DFT results

compound & case & functional & remark & shortest distance from the molecule's Hf to the surface's O [Å] & shortest distance from the molecule's Cl to the surface's Hf [Å] & shortest distance from the molecule's Hf to an inhibitor's O [Å] & height of the precursor's Hf above the undisturbed layer's top heavy atom [Å] & net Bader charge of the adsorbed molecule [e] \\
\hline
amorphous HfO$_{2}$ film surface with an areal OH density of 6.7/nm² & HfCl4 adsorbed on a full inhibitor layer of phenylphosphonic acid (bound by PhPO3H2 + OH* → PC6H5O3* + H* + H2O; 3.3 per nm²), less one molecule per cell,, surface cell area 1.19 nm² & r²SCAN+rVV10 & one patch of a glass that a learned potential made & 2.34 & 2.68 & 2.12 & -2.7 & -0.07 \\